Calculated properties

| formula | symmetry | system | theory | density of states within about 0.4 eV of the Fermi energy [states/eV per atom] |
|---|---|---|---|---|
| Ni2PdPtSi4 | Pm, No. 6 | Au atom occupying a Pt lattice site (AuPt), substituted fraction x = 1/4 | PBE | 0.313 |